DFT results

| Formula | Space group | Case | Functional | Remark | Formation energy per atom [eV atom⁻¹] |
|---|---|---|---|---|---|
| InNi$_4$Pt | P$\bar{6}$m2 | - | OFR2 | doubtful: it includes the strain energy of another functional's geometry | 0.0 |
| ScAlSb2 | P63mc | - | TPSS | doubtful: it includes the strain energy of another functional's geometry | -0.3 |
| AuCu2Hg | I-4m2 | - | BEEF-vdW | - | 0.1 |
| Ga$_2$In$_4$Te$_3$Se$_3$ | P3m1 | - | DFT (LDA) | doubtful: it includes the strain energy of another functional's geometry | -0.4 |
| In$_2$AuIrMg$_4$ | P$\bar{6}$m2 | - | DFT (LDA) | doubtful: it includes the strain energy of another functional's geometry | -0.3 |
| Ge$_5$MoRh$_4$ | P4/mmm | - | PET-OMat-S (machine-learned potential) | - | -0.2 |
| SnIn2Se2Te2 | I-4m2 | - | DFT-r2SCAN | - | -0.3 |
| ZnCd$_2$Mg$_2$O$_5$ | Cm | - | DFT-PBEsol | - | -1.8 |
| V$_2$S$_5$ | Pmmn | - | vdW-DF-cx | doubtful: it includes the strain energy of another functional's geometry | -0.7 |
| AuAg2In2 | I4mm | - | DFT-r2SCAN | - | -0.1 |
| CaLaAuZn | F-43m | - | DFT-r2SCAN | - | -0.6 |
| AlIn$_2$MgCa | I$\bar{4}$m2 | - | DFT-PBEsol | - | -0.2 |
| PbCsGeO$_3$F | P$\bar{6}$m2 | - | DFT-HSE06 | - | -1.6 |
| PdSc$_3$ | Cmcm | - | DFT-PBEsol | - | -0.4 |
| InBaSiF | P4/nmm | - | DFT-r2SCAN | - | -1.7 |
| Zn$_3$Hg$_3$Se$_4$Te$_2$ | P3m1 | - | DFT-r2SCAN | - | -0.4 |
| In$_4$AgCuNi$_6$ | I4/mmm | - | BEEF-vdW | - | 0.0 |
| BiPbCa$_2$O$_6$ | R3 | - | DFT (LDA) | doubtful: it includes the strain energy of another functional's geometry | -2.1 |
| Ti$_2$WS$_4$Se$_2$ | P$\bar{6}$m2 | - | r2SCAN+D3(BJ) | - | -1.1 |
| Ir4MgZnTi2 | I4/mmm | - | DFT-PBEsol | - | -0.7 |
| MnW$_2$Ti | P4/nmm | - | DFT-PBEsol | - | -0.1 |
| ZrGe | P6$_3$/mmc | initial structure: NiAs type | LAK | doubtful: it includes the strain energy of another functional's geometry | -0.6 |
| PbGeTeO$_6$ | P312 | - | DFT-r2SCAN | - | -1.5 |
| CuGeP$_2$ | Ama2 | - | SevenNet-0 (machine-learned potential) | - | 0.0 |